Computed values

LiF (#194) by r2SCAN => theoretical density 2.31 g cm⁻³, formation energy ΔEcp relative to the most competing phases 25 meV atom⁻¹, energy of cohesion 4.37 eV/atom; vs observed: LiF (Fm-3m): cohesive energy 849 kJ/mol (298 K, enthalpy of atomization at 25 C); LiF (phase not stated): density 2.64 g/cm³ (single crystal, 4 K)